DFT results

## NiCu₂Sn₄ [C2/m], (001)-oriented surface, 10.3 Å thin film
hybrid DFT (HSE06) results
calculated band gap: 0.00 eV

## Y₃CuSnS₇ [P6₃], Bi substitutional on S (site 1 of 3), 1/14 substitution
DFT-PBEsol results
remark: doubtful: the moment doesn't fit the electron count, so bands are partly filled on this k-mesh
total spin magnetic moment of the cell: 0.787 μB
maximum atom-resolved spin moment: 0.197 μB

## CePd₂Al₃In₅ [Cm]
rVV10 results
remark: doubtful: it includes the strain energy of another functional's geometry
ΔEf: -0.29 eV atom⁻¹

## Ge6Si3C [Cm], Sn substituting for Ge (site 3 of 6), 1 in 18
DFT (r2SCAN) results
energy of substitution: 0.74 eV

## WAl₅ [P6₃22], Ba substitutional on W, 1/8 substitution
vdW-DF3-opt2 results
energy of substitution: 4.97 eV

## Ca5Ir3S12 [P-62m]
hybrid DFT (HSE06) results
ΔEf: -1.13 eV atom⁻¹

## KTlCl4 [I41/a], (001) surface, 11.3 Å film
DFT-PBEsol results
surface energy: 0.08 J m⁻²

## FeCo4 [I4/m], (110) surface, 13.2 Å film
hybrid DFT (HSE06) results
magnetic moment per atom: 2.24 μ_B/atom

## Mn₅FeC₂ [Pmn2₁]
MACE-MPA-0 (machine-learned potential) results
bulk modulus K: 224 GPa

## Sr₃Co₂O₄Cl₂ [I4/mmm]
DFT-PBEsol results
remark: without LO-TO splitting
ω_max(Γ): 512 cm-1

## VSe2 [P-6m2], sheet, 3 layers
r²SCAN+D3(BJ) results
magnetic moment per atom: 0.33 μ_B/atom

## Ca₄Ag₂Ga [R3̄m], (101̄1)-oriented surface, 4.4 Å thin film
r²SCAN+D3(BJ) results
WF: 2.47 eV